- O-deficient site (V_O) with added H close to the a-Al2O3/a-InGaZnO4 interface, 1.2 Å into the amorphous Al2O3 from interface 1: HSE (remark: one site in one model; the defect moves or rebonds away from this site; a lower structure may be missing; the passivant doesn't stay bonded at the defect; includes a wider rearrangement of the stack; its depth differs with its charge; not checked against measurements) E_b(H) referenced to H interstitial 5.2 Å inside a-Al2O3, bound > 0, E_F = E_V of a-InGaZnO4 0.18 eV, H binding energy relative to interstitial H 5.2 Å into a-Al2O3, positive if bound, E_F at midgap of a-InGaZnO4 0.18 eV, binding energy (positive if bound) relative to interstitial H 5.2 Å into the amorphous Al2O3, Fermi level at the CBM of amorphous InGaZnO4 0.18 eV